First-principles data

compound, symmetry, system, functional, remark, result
Rh2Nb, #65, -, r2SCAN+SOC, -, average volume per atom 15 A^3/atom
Bi2Sc6SbS3, #12, uniaxial strain ∥ [010]: +1.6%, r2SCAN meta-GGA, -, average volume per atom 22 A^3/atom
MoBa3S6, #12, -, r2SCAN50+SOC, -, computed VBM–CBM gap 2.6 eV
Hg3CdSTe3, #38, +0.8% (001) biaxial strain, r2SCAN+D4, -, "E_strain 0.464 meV atom⁻¹; average in-plane normal stress (+ tensile, − compressive) 0.273 GPa"
Cd2SrBa3S6, #8, -, vdW-DF, -, average volume per atom 30 A^3/atom
Ti2SiGe, #38, -, r2SCAN meta-GGA, -, formation energy -0.7 eV atom⁻¹
AlRuNb, #63, same cell size and shape as ZrRuAl, DFT (PBEsol), -, electrical resistivity at 300 K 69 μΩ·cm
HfZrIn, P4/nmm, -1.2% biaxial strain in the (110) plane, BEEF-vdW, -, "density of states N(E) averaged over approximately EF ± 0.2 eV 0.896 states/eV per atom; E_strain 4.786 meV atom⁻¹; average in-plane normal stress (+ tensile, − compressive) -2.775 GPa"
Ag2AlBSe4, I-4, -, DFT (PBEsol), -, GH 17.71 GPa; Young's modulus (Voigt–Reuss–Hill average) 49.10 GPa; stiffness matrix element C11 95.87 GPa; stiffness matrix element C12 62.89 GPa; stiffness matrix element C13 61.73 GPa
KNaGe2H6, Pm, -, DFT (PBEsol), -, ε(0) 11
Au6Mg3CaLi2, #65, -, DFT (PBEsol), doubtful: it relaxed to a cell whose proportions differ from the given one's by over 8%, average volume per atom 18 A^3/atom
Zn2Au2Cs2TeSe3, #8, -, DSH, -, computed VBM–CBM gap 3.4 eV
Mn3CrHf2, #166, -, r2SCAN meta-GGA, doubtful, computed VBM–CBM gap 0.0 eV
Ta2SrCa3O9, #176, -, DFT (PBEsol), -, bulk modulus B0 100 GPa
Ge2S3, R-3, -, rVV10, -, computed minimum vertical band gap 0.432 eV
YTaAs, I4/mmm, -, WC, doubtful, density of states N(E) averaged over approximately EF ± 0.4 eV 0.620 states/eV per atom